DFT results

LiLa(CN2)2 (space group P21/m); r²SCAN; formation energy -0.9 eV/atom
AgSb2F12 (space group P-1); r²SCAN+rVV10; formation energy -2.3 eV/atom
zinkosite (ZnSO4); r²SCAN; formation energy -1.6 eV/atom; vs expt.: formation enthalpy -978.2 kJ/mol (orthorhombic, 298 K)
Ca2P2Se6 (space group P21/c); r²SCAN; formation energy -1.1 eV/atom
SmCrTeO6 (space group P-31c); HSE; formation energy -2.2 eV/atom
CrOs3 (space group Pm-3m); r²SCAN; formation energy 0.1 eV/atom
CdGa2SnAs4 (space group I-42m); r²SCAN; formation energy -0.3 eV/atom
TaRuBe4 (space group F-43m); r²SCAN; formation energy -0.5 eV/atom
RbSbF6 (space group R-3); r²SCAN; formation energy -2.8 eV/atom
MgCuAs (space group F-43m); r²SCAN; formation energy -0.4 eV/atom
AgAsSe (space group Pbcn); r²SCAN; formation energy -0.1 eV/atom
Fe2Ge (space group P-3m1); r²SCAN; formation energy 0.0 eV/atom
LiV4O10 (space group Pmn21); r²SCAN+U; formation energy -2.4 eV/atom
Li2FeTiO4 (space group Cm); HSE; formation energy -2.4 eV/atom
BaNi4O8 (space group R-3m); HSE; formation energy -1.3 eV/atom
PbMg2Cl6 (space group P-31m); r²SCAN; formation energy -1.9 eV/atom